Computed values

crystal; symmetry; case; observed; theory; calculated band gap [eV]
GeHfRu; Pnma; (100) in-plane biaxial strain of +0.5%; -; DFT-HSE06; 0.00
NaCl-type magnesium telluride; -; [001] axis strained uniaxially by -0.5%; unstrained MgTe (phase not stated): band gap 3.5 eV (approximate); DFT-HSE06; 1.01